Formula, Space group, Method, Result
pentaerythritol (C5H12O4), -, r²SCAN+rVV10, EFG tensor eigenvalue Vzz for O -16.0 ×10²¹ V/m²; O-site field-gradient asymmetry parameter 0.93; abs(CQ) for O 9.93 MHz; O NQR frequency ν_NQR (highest line) 2.66 MHz
rhombohedral Mg2Fe3Sb, R-3m, r2SCAN, EFG tensor eigenvalue Vzz for Sb -13.0 ×10²¹ V/m²; Sb-site field-gradient asymmetry parameter 0.00; abs(CQ) for Sb 171 MHz; Sb NQR frequency ν_NQR (highest line) 51.4 MHz
Y3Mn2Sn7, Cmmm, r2SCAN, EFG tensor eigenvalue Vzz for Mn 1.71 ×10²¹ V/m²; Mn-site field-gradient asymmetry parameter 0.39; abs(CQ) for Mn 13.6 MHz; Mn NQR frequency ν_NQR (highest line) 3.98 MHz
triclinic Mg2ScMoO6, P1, r²SCAN+U, EFG tensor eigenvalue Vzz for Sc 2.73 ×10²¹ V/m²; Sc-site field-gradient asymmetry parameter 0.32; abs(CQ) for Sc 14.5 MHz; Sc NQR frequency ν_NQR (highest line) 3.08 MHz; EFG tensor eigenvalue Vzz for Mo 10.7 ×10²¹ V/m²; Mo-site field-gradient asymmetry parameter 0.10
Na2TiCl4, Pbam, r²SCAN+U, EFG tensor eigenvalue Vzz for Na 0.45 ×10²¹ V/m²; Na-site field-gradient asymmetry parameter 0.96; abs(CQ) for Na 1.13 MHz; Na NQR frequency ν_NQR (highest line) 0.646 MHz; EFG tensor eigenvalue Vzz for Ti 4.32 ×10²¹ V/m²; Ti-site field-gradient asymmetry parameter 0.80
Fe4Ni5Rh4, I4/m, r2SCAN, EFG tensor eigenvalue Vzz for Fe -2.65 ×10²¹ V/m²; Fe-site field-gradient asymmetry parameter 0.23; EFG tensor eigenvalue Vzz for Rh 1.24 ×10²¹ V/m²; Rh-site field-gradient asymmetry parameter 0.23
tetragonal Ti2Ir, I4/mmm, r2SCAN, EFG tensor eigenvalue Vzz for Ti 1.66 ×10²¹ V/m²; Ti-site field-gradient asymmetry parameter 0.00; abs(CQ) for Ti 9.89 MHz; Ti NQR frequency ν_NQR (highest line) 2.12 MHz
rhombohedral La2Au2Zn15, R-3m, r2SCAN, EFG tensor eigenvalue Vzz for La -2.94 ×10²¹ V/m²; La-site field-gradient asymmetry parameter 0.00; abs(CQ) for La 14.6 MHz; La NQR frequency ν_NQR (highest line) 3.14 MHz
cubic FrOs2O6, Fd-3m, r2SCAN, EFG tensor eigenvalue Vzz for Fr -8.98 ×10²¹ V/m²; Fr-site field-gradient asymmetry parameter 0.83; EFG tensor eigenvalue Vzz for O 7.60 ×10²¹ V/m²; O-site field-gradient asymmetry parameter 0.39; abs(CQ) for O 4.71 MHz; O NQR frequency ν_NQR (highest line) 1.37 MHz
triclinic AgCr(PO4)2, P-1, r²SCAN+U, EFG tensor eigenvalue Vzz for P -2.37 ×10²¹ V/m²; P-site field-gradient asymmetry parameter 0.66
rhombohedral Sr3Pt8Ga, R3m, r2SCAN, EFG tensor eigenvalue Vzz for Ga -6.20 ×10²¹ V/m²; Ga-site field-gradient asymmetry parameter 0.00; abs(CQ) for Ga 25.7 MHz; Ga NQR frequency ν_NQR (highest line) 12.8 MHz
orthorhombic YMg3Ga2, Immm, r2SCAN, EFG tensor eigenvalue Vzz for Y 6.39 ×10²¹ V/m²; Y-site field-gradient asymmetry parameter 0.21
Nd4MgRu, F-43m, r2SCAN, EFG tensor eigenvalue Vzz for Mg -0.24 ×10²¹ V/m²; Mg-site field-gradient asymmetry parameter 0.00; abs(CQ) for Mg 1.17 MHz; Mg NQR frequency ν_NQR (highest line) 0.351 MHz; EFG tensor eigenvalue Vzz for Ru 6.72 ×10²¹ V/m²; Ru-site field-gradient asymmetry parameter 0.00
cubic HfZr6Zn, Pm-3, r2SCAN, EFG tensor eigenvalue Vzz for Hf 0.00 ×10²¹ V/m²; EFG tensor eigenvalue Vzz for Zr 14.4 ×10²¹ V/m²; Zr-site field-gradient asymmetry parameter 0.13; abs(CQ) for Zr 61.4 MHz; Zr NQR frequency ν_NQR (highest line) 18.4 MHz; EFG tensor eigenvalue Vzz for Zn 0.00 ×10²¹ V/m²
Ba2AuZn3Ga4, P-4m2, r2SCAN, EFG tensor eigenvalue Vzz for Ba 1.52 ×10²¹ V/m²; Ba-site field-gradient asymmetry parameter 0.49; abs(CQ) for Ba 8.68 MHz; Ba NQR frequency ν_NQR (highest line) 4.51 MHz
monoclinic Pu(OH)2Cl, P2_1/m, r²SCAN+U, EFG tensor eigenvalue Vzz for Cl 2.32 ×10²¹ V/m²; Cl-site field-gradient asymmetry parameter 0.77; abs(CQ) for Cl 4.59 MHz; Cl NQR frequency ν_NQR (highest line) 2.51 MHz